{"compound": "H at an interstitial site of a-InGaSnZnO (In:Ga:Sn:Zn = 2:1:1:2)", "system": "charge -1, with H bonded to Zn at 1.70 Å, In at 1.84 Å, and 2.51 Å from the nearest O", "method": "DFT-r2SCAN", "remark": "a learned potential made the glass; this method's wavenumbers just missed their lab check", "harmonic ν_max of H [cm⁻¹]": 1733, "Bader charge on H [e]": -0.43}
{"compound": "zinc-blende GaP", "space_group": "F-43m", "system": "Sb on Ga's site, net spin 0 μB at charge +2 and 1 μB at charge +1", "method": "HISS", "configuration-coordinate difference ΔQ between the q = +2 and q = +1 equilibrium geometries [amu^½ Å]": 2.01, "maximum atomic displacement between charge states +2 and +1 [Å]": 0.13}
{"compound": "amorphous In-Zn mixed oxide with a molar In-to-Zn ratio of 2:1", "system": "O atom (bonded to 2 In and 2 Zn; 3.15 Å from the defect) at interstitial H (charge -1; as H on metal; nearest metals Zn at 1.7 Å, In at 2.0 Å, Zn at 2.5 Å, In at 3.1 Å and In at 3.3 Å)", "method": "HSE06 on r2SCAN geometries", "remark": "such values missed their lab check; a learned potential made the glass; usually not the lowest form at this charge; includes a lasting rearrangement of the glass", "electric quadrupole coupling constant C_Q of the O-17 nucleus [MHz]": 2.61}
{"compound": "GaN(0001), with OH on three in four of the top Ga atoms and H2O on the rest", "system": "F atom (in F6Mo; bonded to Mo, and to Ga of the surface; one of 2 alike) of reacted MoF6 (turned into F6MoO (with O from the slab, on Ga)), coverage 0.95 per nm²", "method": "r2SCAN on r2SCAN+rVV10 geometries", "remark": "the slab has an unscreened polarization field; the surface is metastable, as it has a lower form; other products may be lower", "Q_Bader of F (ground state) [e]": -0.75, "Bader charge on core-ionised F, counting the hole's positive charge [e]": -0.05, "core-hole-induced increase in the adsorbate's Bader electron count (overestimates CT)": 0.19}
{"compound": "amorphous indium gallium zinc oxide with an atomic ratio of In:Ga:Zn = 2:3:1", "system": "Zn atom (bonded to 4 O at 1.91 to 2.03 Å), defect-free, quenched sample 6", "method": "HSE06 on r2SCAN geometries", "remark": "such values missed their lab check; a learned potential made the glass", "⁶⁷Zn quadrupolar coupling constant C_Q [MHz]": 13.3}
{"compound": "monoclinic HfO2", "system": "pair made of an Y-on-Hf substitution and an Al-on-Hf substitution, charge -1, spin 1/2, about C1 symmetry, nucleus: Hf with 7 O at 2.02 to 2.31 Å, 2.14 Å from the atom with the most spin", "method": "PBEsol on HSE06 geometries", "remark": "this charge is never the stable one; the isotropic part lacks core polarization", "A_iso(¹⁷⁷Hf) [MHz]": -15.2, "dipolar ¹⁷⁷Hf hyperfine coupling constant T (A∥ = a_iso + 2T) [MHz]": 0.94}
{"compound": "reaction Ir(CH2CHCH2)3* + O* → Ir(CH2CHCH2)2(CH2CHCH)* + OH* on Ir(111) precovered with 7.4 O per nm²", "system": "1.61 nm² cell", "method": "r2SCAN+rVV10//rev-vdW-DF2", "remark": "the same calculation in rev-vdW-DF2 missed its lab check on clean surfaces' barriers; the barrier may be far too high, as the path may not begin at the reactant's lowest pose; it binds differently on the clean surface; the clean surface's cell may differ in width", "change in apparent activation energy relative to the clean surface, both measured from the gas phase [eV]": 1.28}
{"compound": "a single Zn adatom at a B step (with a triangular microfacet) of Ti(0001)", "method": "transition-state theory on PBEsol", "remark": "the same calculation in r2SCAN+rVV10 missed its lab check on barriers", "adatom jump rate per path on the terrace at 25 °C [s⁻¹]": 1.8e+10, "adatom jump rate per path on the terrace at 100 °C [s⁻¹]": 5e+10}
{"compound": "Si-H bond scission in Si(SiH3)2(OH)-H by HF2⁻ and NH4⁺ in aqueous solution (model of silicon)", "system": "3 further explicit waters, etchant at 1 mol/L, its parts already together, associative path", "method": "ωB97M-V/C-PCM//B3LYP-D4", "remark": "this method missed its lab check", "ΔG of the reactant complex vs. separated reactants (25 °C) [kJ mol⁻¹]": 27.0, "free energy of activation from the separated reactants to the first transition state at 25 °C (Si–F bond formation with 2 hydrogen transfers) [kJ mol⁻¹]": 64.7, "G_rel of the intermediate (adduct, 25 °C, separated reactants as reference) [kJ mol⁻¹]": 38.6, "free energy of the Si–H cleavage/H-transfer transition state TS2 at 25 °C relative to the reactants at infinite separation [kJ mol⁻¹]": 75.7, "Gibbs free energy of the product complex relative to the separated reactants at 25 °C [kJ mol⁻¹]": -60.6}
{"compound": "aqueous conversion of [WO2(H2SiO4)(H3SiO4)(OH)(H2O)]²⁻ (distorted octahedral, singlet, ligand bound by 2 O, protonated at O ×5) to [WO2(H2SiO4)(H3SiO4)(OH)]²⁻ (octahedral, singlet, ligand bound by 3 O, protonated at O ×5)", "system": "balanced by liquid water; ligand, in any protonation state: silicate", "method": "LC-ωPBE-D3(BJ)/SMD//B3LYP-D4 with no outer waters", "remark": "not checked against measurements", "change in standard Gibbs free energy at 25 °C [kJ mol⁻¹]": -5.2}
{"compound": "the gas-phase protolysis MoO(CH3O)2Cl2 + CH3OH → MoO(CH3O)3Cl + HCl", "method": "PBE0-D3(BJ)//ωB97X-D3(BJ)", "remark": "the same calculation in ωB97M-V missed its lab check on activation energies; the saddle lies below the separated products", "enthalpy of the singlet transition state relative to the separated reactants at 298 K [kJ mol⁻¹]": -5.3}
{"compound": "cubic CoAl", "space_group": "Pm-3m", "system": "in uniaxial strain normal to (100), lateral lattice held", "method": "RPBE", "true tensile stress at 1.2% strain [GPa]": 2.96, "true tensile stress at 3% strain [GPa]": 6.70, "true tensile stress at 6% strain [GPa]": 11.8, "true tensile stress at 9% strain [GPa]": 16.0, "true tensile stress at 12% strain [GPa]": 19.4, "true tensile stress at 15% strain [GPa]": 22.0}